Calculated properties

ordered Si₂.₅Ge₀.₅C₂ [Cm]
functional: r2SCAN meta-GGA
density of states within about 0.4 eV of the Fermi energy: 0.076 states/eV per atom

gamma-InSe [R3m], free-standing 2D crystal, number of layers: 2
functional: HSE06@PBE
theoretical direct gap Eg,dir: 1.676 eV
expt.: bulk InSe (rhombohedral, R3m): smallest direct gap = 1.35 eV

LiNiP₂O₇ [C2], neutral vacancy on the O sublattice (V_O) (site 4 of 4), 33-atom simulation cell
functional: HSE06 hybrid DFT
cell spin magnetic moment: 5 μ_B
highest spin moment of any atom: 1.708 μ_B

Pb5S2Se2Te [R-3m], (11-20) surface, 8.6 Å film
functional: LAK
ionization energy: 4.79 eV

WCo₂ [Fd3̄m]
functional: rVV10
remark: doubtful: the result may owe much to the strain of another method's geometry
magnetic moment: 0.03 μ_B/atom

In₂GaN₃ [P3m1], neutral vacancy on the Ga sublattice (V_Ga) (site 2 of 2), 36 atoms per supercell, pure elements as reference
functional: PBEsol+D3(BJ)
remark: doubtful: it includes the strain energy of another functional's geometry
formation energy E_f: 7.71 eV

GaAlN2 [P3m1], Mg substituting for Al, 1 in 9
functional: DFT (PBEsol)
a-axis length: 3.162 angstrom
cell length c: 5.102 angstrom
mean dopant–neighbour distance over the 4 closest atoms: 2.046 angstrom
change in cell volume per atom: 1.179 %

ordered Hf₀.₂₅Zr₀.₂₅Ti₀.₅O₂ [Pmm2], neutral Hf on the Ti site (Hf_Ti) (site 2 of 2), 24-atom simulation cell
functional: DFT (PBE)
avg. 1NN radial relaxation around the defect (+ outward, − inward): 0.087 angstrom
largest displacement magnitude among host-lattice atoms: 0.141 angstrom